compound; system; functional; remark; ligand uptake energy (negative = exothermic) [eV]
ZnF2(110); reaction Zn* + F* + Htfac(g) → Zn(tfac)* + HF(g) (tfac = trifluoroacetylacetonate) at a top Zn atom (originally bonded to 5 F), 1.65 nm² cell; r²SCAN+rVV10; not checked against measurements; -0.41
α-AlF3(01-12) with an added AlF3 monomer; reaction Al* + F* + Htfac(g) → Al(tfac)* + HF(g) (tfac = trifluoroacetylacetonate) at the added Al atom (originally bonded to 5 F), 1.92 nm^2 surface supercell; ωB97M-V//r²SCAN+rVV10; "not checked against measurements; a state may be metastable"; -0.63
amorphous HfOF2; reaction Hf(HCOO)2* + F* + HCOOH(g) → Hf(HCOO)3* + HF(g) at a top Hf atom (originally bonded to 6 F), 1.39 nm² cell; ωB97M-V//r²SCAN+rVV10; "not checked against measurements; a state may be metastable; one site of one small amorphous model"; -0.09
ScF3(100) at its fivefold site; reaction Sc(CH3COO)2* + F* + CH3COOH(g) → Sc(CH3COO)3* + HF(g) at a top Sc atom (originally bonded to 5 F), 1.62 nm² cell; ωB97M-V//r²SCAN+rVV10; "not checked against measurements; a state may be metastable; includes a rearrangement of the surface"; 0.13
GaF3(01-12) with an extra GaF3 formula unit; reaction GaBr* + F* + SiBr4(g) → GaBr2* + SiFBr3(g) at the added Ga atom (originally bonded to 6 F), 2.01 nm^2 surface supercell; RPBE//r²SCAN+rVV10; "not checked against measurements; a state may be metastable"; -0.66
YF3(010) surface; reaction YBr2* + F* + HBr(g) → YBr3* + HF(g) at a top Y atom (originally bonded to 8 F), 1.66 nm^2 surface supercell; ωB97M-V//r²SCAN+rVV10; not checked against measurements; 0.06
(100) surface of β-ZrF4 with one ZrF4 unit added; reaction ZrH* + F* + H2(g) → ZrH2* + HF(g) at the added Zr atom (originally bonded to 6 F), 1.54 nm^2 surface supercell; HSE06-D3(BJ)//r²SCAN+rVV10; not checked against measurements; 1.71
CdF2(111); reaction Cd(CO)* + CO(g) → Cd(CO)2* at a top Cd atom (originally bonded to 7 F), 1.50 nm² cell; RPBE//r²SCAN+rVV10; "not checked against measurements; a state may be metastable"; 2.00